According to HSE06, Cd₃Ga₃Sb₃SeS₂ (Cm) has a mean bond length at the Se site for 4-fold coordination of 2.644 Å and a mean bond length at the S site for 4-fold coordination of 2.545 Å.

At the HSE06 level, Cu₂CdSiSSe₃ (Cm) shows a mean bond length at the Se site for 4-fold coordination of 2.463 Å.

At the r2SCAN level, Mg2Zn2SeS3 (C2) shows a mean bond length at the Se site for 4-fold coordination of 2.498 Å and a mean bond length at the S site for 4-fold coordination of 2.400 Å.

At the r2SCAN level, MgHgZn₂Te₂Se₂ (C2) shows a mean bond length at the Se site for 4-fold coordination of 2.559 Å and a mean bond length at the Te site for 4-fold coordination of 2.722 Å.

At the HSE06 level, Ag2Ga2SeSTe2 (C2) shows a mean bond length at the Se site for 4-fold coordination of 2.600 Å and a mean bond length at the S site for 4-fold coordination of 2.463 Å.